Calculated properties

With revPBE, we obtain for NiCu (Cmmm) (remark: doubtful: it includes the strain energy of another functional's geometry) a relative energy vs. the P4/mmm polymorph of -5.09 meV/atom.
With PBEsol, we obtain for Ba₂SnTiO₆ (P4mm) (remark: doubtful: it includes the strain energy of another functional's geometry) a relative energy vs. the P4/mmm polymorph of -11.13 meV/atom.
With MACE-MPA-0+D3(BJ) (machine-learned potential), we obtain for Sr₂ZrTiO₆ (I4/m) a relative energy vs. the P4/mmm polymorph of -37.56 meV/atom.
Calculations on lithium indate (R-3m) with PBEsol yield a relative energy vs. the P4/mmm polymorph of -263.5 meV/atom.
Calculations on WMo (Cmmm) with PBE+rVV10L (remark: doubtful: it includes the strain energy of another functional's geometry) yield a relative energy vs. the P4/mmm polymorph of 3.00 meV/atom.
Calculations on Ca₂ZrTiO₆ (Amm2) with revPBE (remark: doubtful: it includes the strain energy of another functional's geometry) yield a relative energy vs. the P4/mmm polymorph of -50.49 meV/atom.
Calculations on Sr₂ZrNbO₆ (P4/mmm) (started as P4mm) with PBE (remark: doubtful: it includes the strain energy of another functional's geometry) yield a relative energy vs. the P4/mmm polymorph of -0.01 meV/atom.
With PBEsol, we obtain for Pb₂ZrSnO₆ (P4mm) (remark: doubtful: it includes the strain energy of another functional's geometry) a relative energy vs. the P4/mmm polymorph of -30.59 meV/atom.
Calculations on BST 50/50 (Cm) with rigid-ion Morse (force field) yield a relative energy vs. the P4/mmm polymorph of 0.00 meV/atom.
With PBE, we obtain for ordered Al₀.₅In₀.₅ (R-3m) (remark: doubtful) a relative energy vs. the P4/mmm polymorph of 17.01 meV/atom.